DFT results

Task: estimate the DFT-r2SCAN result for HfZr2As3 (I4/mmm).
Answer: magnetic moment 0.00 μ_B/atom

Task: estimate the r2SCAN+rVV10 result for a (110)-oriented surface of terbium yttrium antimonide TbYSb2 (P4/mmm, tetragonal).
Answer: surface energy per unit area 0.76 J/m²

Q: What does r2SCAN+rVV10 give for RbCu(OH)4 (Amm2)?
A: The density ρ is 3.34 g/cm3, the decomposition energy ΔEd (compound minus competing phases) is 19 meV per atom and the E_coh is 3.68 eV atom⁻¹.

Task: estimate the DFT-r2SCAN result for a (001)-oriented surface of CsYSc3Ru3Sn (I-4m2, tetragonal).
Answer: workfunction 1.04 eV

Q: What does r2SCAN+rVV10 give for sodium germanate (Na2GeO3) (Cmc21, orthorhombic)?
A: The bulk modulus K is 63 GPa.

Task: estimate the r2SCAN+rVV10 result for PdSe (P42/mmc).
Answer: density ρ 7.15 g/cm3, E_coh 3.90 eV atom⁻¹ and DOS(EF) 0.189 per eV per atom
In the lab, PdSe (P42/m) shows a density of 7.8 g/cm³.

Task: estimate the DFT-r2SCAN result for Hf5Si3B (P63/mcm).
Answer: magnetic moment 0.00 μ_B/atom

Q: What does DFT-HSE06 give for the magnesium bismuth iodide Mg2BiI (I-42d, tetragonal)?
A: The calculated smallest direct band-gap energy Eg,dir is 1.66 eV.

Task: estimate the DFT-r2SCAN result for the barium hafnium oxide Ba2Hf3O8 (C2/m, monoclinic).
Answer: shear modulus G 42 GPa and modulus of elasticity 113 GPa

Task: estimate the r2SCAN+rVV10 result for TlIn2(BO3)3 (C2/c, monoclinic).
Answer: CBM effective mass 0.50 m₀

Task: estimate the r2SCAN+rVV10 result for the lithium zirconium iridium telluride Li3Zr2Ir4Te12 (Pm, monoclinic).
Answer: bulk modulus K 48 GPa

Q: What does DFT-HSE06 give for CdF2·2H2O (C2221)?
A: The calculated smallest direct band-gap energy Eg,dir is 5.75 eV.

Task: estimate the DFT-r2SCAN result for a (110)-oriented surface of cubic barium zirconate (Pm-3m, cubic).
Answer: surface energy per unit area 1.35 J/m²

Task: estimate the DFT-r2SCAN result for the (101) surface of Li8Ca (I4/mmm).
Answer: surface energy per unit area 0.47 J/m²

Q: What does DFT-PBEsol give for the uranium nickel antimonide U3Ni3Sb4 (I-43d, cubic)?
A: The magnetic moment is 0.60 μ_B/atom.

Task: estimate the DFT-r2SCAN result for La4FeIr5 (Pmna).
Answer: bulk modulus K 119 GPa

Q: What does HSE06+D3 give for ScIn(NH2)S2Cl (P21/m)?
A: The magnetic moment is 0.00 μ_B/atom.

Q: What does a learned potential, on a structure that the potential relaxed and DFT didn't give for the cobalt copper silicide Co2Cu19Si2 (P4/mmm, tetragonal)?
A: The volume of the MLFF-optimized structure without DFT optimization is 11.69 Å3/atom, the formation energy from a machine-learning potential on its own relaxed structure without DFT relaxation is -0.037 eV atom⁻¹ and the MLIP energy above competing phases (MLIP-relaxed structure, no DFT relaxation) is 60 meV per atom.

Task: estimate the DFT-r2SCAN result for the yttrium thorium silicide YThSi2 (Cmcm, orthorhombic).
Answer: volume 22.9 Å3/atom

Q: What does DFT-r2SCAN give for the K-Pt-Zn compound KPt4Zn2 (P4/mmm, tetragonal)?
A: The bulk modulus K is 75 GPa.

Q: What does DFT-r2SCAN give for the scandium manganese silicide ScMnSi (Pnma, orthorhombic)?
A: The volume is 16.5 Å3/atom.

Task: estimate the r2SCAN+rVV10 result for Y2CTe (R-3m, rhombohedral).
Answer: density ρ 5.94 g/cm3, E_coh 5.84 eV atom⁻¹ and DOS(EF) 0.083 per eV per atom

Task: estimate the r2SCAN+rVV10 result for a (210)-oriented surface of Li3IrPd4Cd4In4 (Fm-3m, cubic).
Answer: surface energy per unit area 1.29 J/m²

Task: estimate the r2SCAN+rVV10 result for K6Na6C28H9 (P3, trigonal).
Answer: formation enthalpy -0.09 eV atom⁻¹

Q: What does r2SCAN+rVV10 give for Hf16Ta4TlC16Sb8 (R3m, rhombohedral)?
A: The formation enthalpy is -0.85 eV atom⁻¹.

Task: estimate the DFT-r2SCAN result for Ru3IrB4 (P-6m2).
Answer: shear modulus G 173 GPa and modulus of elasticity 442 GPa

Q: What does r2SCANh give for the lithium copper aluminum sulfide LiCuAl2S4 (Pc, monoclinic)?
A: The formation enthalpy is -1.26 eV atom⁻¹.

Task: estimate the DFT-r2SCAN result for the Ag-Ti-Al compound Ag2TiAl (P4mm, tetragonal).
Answer: formation enthalpy -0.18 eV atom⁻¹

Task: estimate the DFT-PBEsol result for a (011)-oriented surface of NaBa2Y3Ag3Te9 (Cmcm, orthorhombic).
Answer: workfunction 5.12 eV

Task: estimate the DFT-r2SCAN result for L21 TiMnCo2.
Answer: shear modulus G 97 GPa and modulus of elasticity 244 GPa

Task: estimate the HSE06 with spin-orbit coupling result for zincblende GeSi.
Answer: calculated bandgap 1.02 eV
When Si0.5Ge0.5 (alloy, amorphous) is measured, the optical gap is 1.43 eV (film, hydrogenated a-Si,Ge:H, about 50 at.% Ge, magnetron sputtered, Tauc plot).

Q: What does r2SCAN+rVV10, against HSE06's band edges give for the Sb_Te defect in zincblende beryllium telluride?
A: The acceptor transition level relative to the valence band maximum is 0.66 eV and the ionisation energy of the defect's deepest level with respect to the closer band edge is 0.66 eV.